Calculated properties

1. TaGeC2 [R3m]: r²SCAN density of states within about 0.2 eV of the Fermi level 0.312 states/eV per atom, mean Fermi velocity 4.623 10⁵ m/s
2. NiAs-type PtBi [P63/mmc]: PBEsol density of states within about 0.2 eV of the Fermi level 0.456 states/eV per atom, mean Fermi velocity 9.015 10⁵ m/s, shear modulus (Hill average) 33.11 GPa, Young's modulus (Hill average) 91.15 GPa, elastic constant C11 155.3 GPa, elastic constant C12 109.2 GPa
3. InAlP2 [R-3m, No. 166]: PBEsol density of states within about 0.2 eV of the Fermi level 0.472 states/eV per atom, mean Fermi velocity 5.792 10⁵ m/s, Drude plasma energy (mean over directions) 5.480 eV, Drude plasma energy (in the basal plane) 5.113 eV, Drude plasma energy (along c) 6.147 eV, resistivity times mean free path, ρλ (mean over directions) 11.82 10⁻¹⁶ Ω m²
4. MoGeSi [Fdd2, No. 43]: PW91 (remark: doubtful) density of states within about 0.2 eV of the Fermi level 0.232 states/eV per atom
5. Pd2CuIn [P-6m2, No. 187], using the Ag2CuIn cell parameters: PBE (remark: doubtful) density of states within about 0.2 eV of the Fermi level 0.532 states/eV per atom
6. yttrium hexaboride (YB6) [Pm-3m, No. 221], +3% biaxial strain parallel to (001): LAK density of states within about 0.2 eV of the Fermi level 0.125 states/eV per atom
7. Li2CuSn [F-43m]: PBEsol density of states within about 0.2 eV of the Fermi level 0.255 states/eV per atom, mean Fermi velocity 10.05 10⁵ m/s, shear modulus (Hill average) 36.73 GPa, Young's modulus (Hill average) 91.21 GPa, elastic constant C11 82.71 GPa, elastic constant C12 46.84 GPa
8. Nb3Ag [Cmmm, No. 65]: WC density of states within about 0.2 eV of the Fermi level 0.737 states/eV per atom, mean Fermi velocity 4.456 10⁵ m/s